compound	space group	functional	remark	CBM effective mass [m_0]
ordered AlAs₀.₈Sb₀.₂	No. 82	BLYP	doubtful	0.34
GaInTe₅	No. 82	PBEsol	doubtful	0.17
CaBiSe3	C2/m	PBEsol	doubtful	0.36
ordered CoIrSb₂Te₀.₅Se₁.₅	No. 1	optB88-vdW+U	doubtful	1.25